DFT results

Calculations on KAuSe2O8 [P-1] (on the lattice of KAuS2O8) with DFT (LDA) yield an electron effective mass m* of 2.40 m₀.

Calculations on magnesium metasilicate post-perovskite (+1.2% uniaxial strain along [100]) with hybrid DFT (HSE06) yield an electron effective mass m* of 0.38 m₀.

With DFT (LDA), we obtain for C4H4AlI3N2 [P-1] (remark: doubtful) an electron effective mass m* of 4.61 m₀.

With r2SCAN+rVV10, we obtain for SrPbZr3O8 [Cm] (remark: doubtful) an electron effective mass m* of 1.77 m₀.

With DFT (PBEsol), we obtain for Rb2TeCl4Br2 [I4/mmm] (on the lattice of Cs2TeCl4Br2) an electron effective mass m* of 0.52 m₀.

Calculations on W2MoS5Te [P3m1] with rVV10 (remark: doubtful: the gap is so narrow that the bands may be inverted) yield an electron effective mass m* of 0.45 m₀.

With optB88-vdW, we obtain for Al2NP [Cm] an electron effective mass m* of 0.29 m₀.

With DFT (LDA), we obtain for aluminium nitride [Fm-3m] (-3% uniaxial strain along [110], other dimensions held) an electron effective mass m* of 0.37 m₀.

Calculations on Li3NbO4 [I-42m] with AM05 yield an electron effective mass m* of 2.81 m₀.

With SCAN, we obtain for CdZn5Se2Te4 [P3m1] an electron effective mass m* of 0.10 m₀.

With r2SCAN+SOC, we obtain for LaCu2BiO2Se2 [P4mm] an electron effective mass m* of 0.24 m₀.

Calculations on Bi2Si2O7 [C2/m] (+1% biaxial strain in the (001) plane) with mBJ yield an electron effective mass m* of 0.85 m₀.

Calculations on NaAlSe2 [I-42d] (-1.6% uniaxial strain along [110]) with SCAN+rVV10 yield an electron effective mass m* of 0.24 m₀.

Calculations on RbTaP2O8 [C2/m] (+1.5% uniaxial strain along [001], other dimensions held) with DFT (PBEsol) (remark: doubtful) yield an electron effective mass m* of 1.19 m₀.

With rVV10, we obtain for C10H10Cl4N2Zn [P21/c] an electron effective mass m* of 4.02 m₀.

Calculations on SrPdO3 [P63/mmc] with r2SCAN+rVV10 yield an electron effective mass m* of 0.95 m₀.